First-principles data

Calculations on Rb3Pb2PuS6 (C2/m) with HSE yield a calculated least direct gap of 0.74 eV.